Pd3Ga7 (space group #229)
functional: LAK
density of states within about 0.4 eV of the Fermi level: 0.209 states/eV per atom